At the MACE-MPA-0+D3(BJ) (machine-learned potential) level, rhombohedral MgCdAlGa₃O₈ (R3m) shows a volume of 10.9 Å³ per atom.
According to PBEsol, cubic ordered GaSb₀.₇₅As₀.₂₅ (P4̄3m) has a calculated density of 5.517 g/cm^3, an average nearest-neighbour interatomic distance of 2.554 Å, a cell parameter a of 6.004 Å, a mean As–neighbor distance (4 nearest neighbors) of 2.507 Å and a mean Sb–neighbor distance (4 nearest neighbors) of 2.632 Å.